First-principles data

PET-MAD-S 1.6 (machine-learned potential) gives V2CTe (P63/mmc) a Voigt–Reuss–Hill shear modulus of 72.28 GPa, a VRH Young's modulus of 187.7 GPa, an elastic constant C11 of 271.2 GPa, an elastic constant C12 of 161.8 GPa, an elastic constant C13 of 59.43 GPa and an elastic constant C33 of 299.5 GPa.
PET-OMat-S (machine-learned potential) gives Cs2AuAs (Cmcm) a Voigt–Reuss–Hill shear modulus of 3.95 GPa, a VRH Young's modulus of 10.79 GPa, a Poisson's ratio (Voigt–Reuss–Hill average) of 0.366, a polycrystalline longitudinal sound velocity of 1.804 km s⁻¹, a speed of sound (shear waves, polycrystal) of 0.829 km s⁻¹ and a θD from elastic constants of 82.11 K.
SevenNet-l3i5 (machine-learned potential) predicts that Hf3Ga2 (P4/mbm, No. 127) (on the lattice of Hf3Si2) has a Voigt–Reuss–Hill shear modulus of 46.05 GPa, a VRH Young's modulus of 126.7 GPa, an elastic constant C11 of 235.5 GPa, an elastic constant C12 of 151.3 GPa, an elastic constant C13 of 150.6 GPa and an elastic constant C33 of 174.3 GPa.
GGA-PBEsol gives NaCdPbSb (F-43m) a Voigt–Reuss–Hill shear modulus of 3.39 GPa, a VRH Young's modulus of 9.87 GPa, an elastic constant C11 of 36.43 GPa, an elastic constant C12 of 35.52 GPa, an elastic constant C44 of 9.23 GPa and a Poisson's ratio (Voigt–Reuss–Hill average) of 0.454.
PET-OMAD-S (machine-learned potential) gives LiAlS2 (I-42d) a Voigt–Reuss–Hill shear modulus of 21.44 GPa, a VRH Young's modulus of 55.64 GPa, an elastic constant C11 of 65.95 GPa, an elastic constant C12 of 29.20 GPa, an elastic constant C13 of 39.90 GPa and an elastic constant C33 of 64.14 GPa.
EAM (force field) predicts that FePt3Pd3 (Cm, No. 8) has a Voigt–Reuss–Hill shear modulus of 65.52 GPa, a VRH Young's modulus of 180.8 GPa, a Poisson's ratio (Voigt–Reuss–Hill average) of 0.379, a polycrystalline longitudinal sound velocity of 4.587 km s⁻¹, a speed of sound (shear waves, polycrystal) of 2.022 km s⁻¹ and a θD from elastic constants of 280.5 K.
EAM (force field) gives Cu5Pt3 (P4/mmm) a Voigt–Reuss–Hill shear modulus of 45.35 GPa, a VRH Young's modulus of 124.9 GPa, an elastic constant C11 of 250.9 GPa, an elastic constant C12 of 106.0 GPa, an elastic constant C13 of 154.8 GPa and an elastic constant C33 of 195.0 GPa.
PET-OMAD-S (machine-learned potential) gives Sr4SSe3 (Cmmm, No. 65) a Voigt–Reuss–Hill shear modulus of 28.66 GPa, a VRH Young's modulus of 71.69 GPa, a Poisson's ratio (Voigt–Reuss–Hill average) of 0.251, a polycrystalline longitudinal sound velocity of 4.403 km s⁻¹, a speed of sound (shear waves, polycrystal) of 2.539 km s⁻¹ and a θD from elastic constants of 273.4 K.
GGA-PBEsol gives BaSrScFeO6 (F-43m, No. 216) (on the lattice of BaSrScTiO6) a Voigt–Reuss–Hill shear modulus of 67.50 GPa, a VRH Young's modulus of 169.5 GPa, an elastic constant C11 of 203.1 GPa, an elastic constant C12 of 72.04 GPa, an elastic constant C44 of 68.85 GPa and a maximum local spin moment of 2.248 Bohr magnetons.
PET-OMat-S (machine-learned potential) predicts that Ag8Al (C2/m, No. 12) has a Voigt–Reuss–Hill shear modulus of 22.19 GPa, a VRH Young's modulus of 61.44 GPa, a Poisson's ratio (Voigt–Reuss–Hill average) of 0.385, a polycrystalline longitudinal sound velocity of 3.551 km s⁻¹, a speed of sound (shear waves, polycrystal) of 1.537 km s⁻¹ and a θD from elastic constants of 199.2 K.
PET-OMat-S (machine-learned potential) gives Ti2MnIr2NiAl2 (P-4m2, No. 115) a Voigt–Reuss–Hill shear modulus of 87.45 GPa, a VRH Young's modulus of 228.9 GPa, an elastic constant C11 of 330.6 GPa, an elastic constant C12 of 108.2 GPa, an elastic constant C13 of 160.6 GPa and an elastic constant C33 of 274.8 GPa.
PET-MAD-S 1.6 (machine-learned potential) predicts that Ga5AlN2As4 (P3m1, No. 156) has a Voigt–Reuss–Hill shear modulus of 42.10 GPa, a VRH Young's modulus of 108.4 GPa, an elastic constant C11 of 133.3 GPa, an elastic constant C12 of 67.42 GPa, an elastic constant C13 of 43.77 GPa and an elastic constant C33 of 192.4 GPa.
MACE-MPA-0 (machine-learned potential) predicts that RuNi3Cu3 (I4mm, No. 107) has a Voigt–Reuss–Hill shear modulus of 67.76 GPa, a VRH Young's modulus of 180.6 GPa, an elastic constant C11 of 281.7 GPa, an elastic constant C12 of 108.4 GPa, an elastic constant C13 of 152.7 GPa and an elastic constant C33 of 223.9 GPa.
SevenNet-0 (machine-learned potential) predicts that VMo3 (Fm-3m, No. 225) (at 5 GPa) has a Voigt–Reuss–Hill shear modulus of 23.37 GPa, a VRH Young's modulus of 68.22 GPa, an elastic constant C11 of 355.6 GPa, an elastic constant C12 of 244.5 GPa, an elastic constant C44 of 11.92 GPa and a Poisson's ratio (Voigt–Reuss–Hill average) of 0.460.
SevenNet-0 (machine-learned potential) gives RbLiRhF6 (P312, No. 149) a Voigt–Reuss–Hill shear modulus of 10.62 GPa, a VRH Young's modulus of 28.02 GPa, an elastic constant C11 of 43.39 GPa, an elastic constant C12 of 22.20 GPa, an elastic constant C13 of 15.91 GPa and an elastic constant C33 of 38.46 GPa.
MACE-MPA-0 (machine-learned potential) predicts that Y2AlSi (Amm2) has a Voigt–Reuss–Hill shear modulus of 47.16 GPa, a VRH Young's modulus of 115.3 GPa, a Poisson's ratio (Voigt–Reuss–Hill average) of 0.222, a polycrystalline longitudinal sound velocity of 5.649 km s⁻¹, a speed of sound (shear waves, polycrystal) of 3.376 km s⁻¹ and a θD from elastic constants of 389.1 K.